ferroelectric orthorhombic hafnium oxide, Y_Hf center, N↑ − N↓ equivalent to 2 μB at q = +1 and 1 μB at q = 0; DD-r2SCAN (remark: the same atoms are lower as another defect); mass-weighted displacement ΔQ between the charge states (+1/0) 3.24 amu^½ Å; largest displacement of an atom between the charge states (+1/0) 0.15 Å